Calculations on beta-Si3N4 (space group P63/m) (+4.5% shear strain between [11-20] and [1-100]) with HSE06@PBE yield a calculated band gap of 5.76 eV. In the lab, unstrained Si3N4 (amorphous) shows a band gap of 5.0 eV (approximate value). Calculations on a 2D form of BSb (boron antimonide) with DFT-LDA yield an electron affinity of 4.41 eV. With MACE-MPA-0 (machine-learned potential), we obtain for orthorhombic ordered TiGe0.5Si1.5 (space group No. 21) a volume of 14.5 Å³ per atom. With r2SCAN+rVV10, we obtain for Cd2SnSiN4 (space group Pc) (+3% shear strain between [010] and [001]) a hole mass (harmonic mean over directions) of 0.507 m_e. With PET-OMAD-S (machine-learned potential), we obtain for Ba2SnTiO6 (space group P4/mmm) (+1.6% biaxial strain in the (001) plane) an energy relative to the unstrained cell of 6.416 meV/atom and a mean in-plane stress, positive in tension of 4.692 GPa. Calculations on orthorhombic Zn2CdCaO4 (space group No. 38) (+3% equibiaxial strain in (010), other strain components zero) with GW (G0W0@PBE) yield a calculated smallest direct gap of 1.545 eV. With DFT (PBE), we obtain for LaScSi2O7 (space group C2) (+2.4% biaxial strain in the (010) plane) a hole mass (harmonic mean over directions) of 2.477 m_e, an energy relative to the unstrained cell of 10.23 meV/atom and a mean in-plane stress, positive in tension of 5.336 GPa. With r2SCAN meta-GGA, we obtain for Sr2CuCrF10 (space group P-1) a net moment of 0.19 μB per atom. With revPBE+D3(BJ), we obtain for rhombohedral BiAgSeTe (space group No. 160) (+2.4% isotropic strain within the (11-20) plane) a volume of 31.6 Å³ per atom. With HSE06 hybrid DFT, we obtain for Pb2ScTaO6 (space group P4/mmm) (at 4 GPa) a calculated smallest direct gap of 3.106 eV. Calculations on CuAu-ordered GaSb0.5As0.5 with r2SCAN meta-GGA yield a volume of 25.8 Å³ per atom. With MACE-MPA-0 (machine-learned potential), we obtain for orthorhombic Nb2Ti3C2N3 (space group No. 44) (-1.5% isotropic strain within the (001) plane) an energy relative to the unstrained cell of 8.549 meV/atom and a mean in-plane stress, positive in tension of -9.071 GPa.